{"formula": "Ta4Nb4Ru", "sg": "I4/mmm", "case": "(301) surface", "xc": "r2SCAN+rVV10", "specific surface energy [J/m2]": 2.83}
{"formula": "Zr₂Sc₂O₇", "sg": "Fd3̄m", "xc": "r2SCAN with the gap of HSE06, with independent particles", "optical constant k of the film at 365 nm": 0.00, "thin-film refractive index (n) at λ = 365 nm": 2.31}